With MPB, on r²SCAN with the gap of HSE06, we obtain for Sr3(AsO4)2 (R-3m) a minimum wavelength for anomalous GVD in a waveguide of 575 nm.